Computed values

compound; symmetry; method; remark; result
Rh5SnGe; P4/mmm; r²SCAN; -; "reflectance (λ = 450 nm) 62 %; reflectance (λ = 550 nm) 60 %; reflectance (λ = 633 nm) 61 %; reflectance (λ = 650 nm) 63 %"
ordered Li2Sn0.5Si0.5O3; C2; r²SCAN; -; "average Li Bader charge 0.90 e; average Sn Bader charge 2.52 e; average Si Bader charge 3.29 e; average O Bader charge -1.57 e"
C8H18N4O6; P21/c; r2SCAN+rVV10; -; enthalpy of formation -0.5 eV atom⁻¹
Ti2Nb3Zn2; C2/m; r²SCAN; metallic, and in good metals electrons carry most of the heat; "Pugh's ratio B/G 2.99; P-wave velocity VP 5.14 km/s; transverse speed of sound 2.47 km/s; average elastic wave velocity vm 2.78 km/s; Debye temperature (ΘD) 324 K; lower limit of lattice thermal conductivity 0.86 W m-1 K-1"
La2IrGa2; C2/m; r²SCAN; -; "11 component of the elastic stiffness tensor in Voigt notation 93.1 GPa; 12 component of the elastic stiffness tensor in Voigt notation 59.6 GPa; 13 component of the elastic stiffness tensor in Voigt notation 44.8 GPa; 22 component of the elastic stiffness tensor in Voigt notation 86.9 GPa; 23 component of the elastic stiffness tensor in Voigt notation 66.8 GPa; 33 component of the elastic stiffness tensor in Voigt notation 102 GPa"
Bi2CoPtO8; Cmmm; r2SCAN+U; -; "Pugh's ratio B/G 2.34; P-wave velocity VP 5.46 km/s; transverse speed of sound 2.85 km/s; average elastic wave velocity vm 3.19 km/s; Debye temperature (ΘD) 412 K; lower limit of lattice thermal conductivity 1.2 W m-1 K-1"
strontium diazide; Fddd; r²SCAN; -; "Pugh's ratio B/G 2.22; P-wave velocity VP 4.99 km/s; transverse speed of sound 2.65 km/s; average elastic wave velocity vm 2.96 km/s; Debye temperature (ΘD) 358 K; lower limit of lattice thermal conductivity 0.94 W m-1 K-1"
Ta4GaC3; P63/mmc; r²SCAN; -; "imaginary part of the interband dielectric function at 0.5 eV 41; imaginary part of the interband dielectric function at 0.75 eV 17; imaginary part of the interband dielectric function at 1 eV 18; imaginary part of the interband dielectric function at 1.25 eV 20; imaginary part of the interband dielectric function at 1.5 eV 27; imaginary part of the interband dielectric function at 2 eV 31"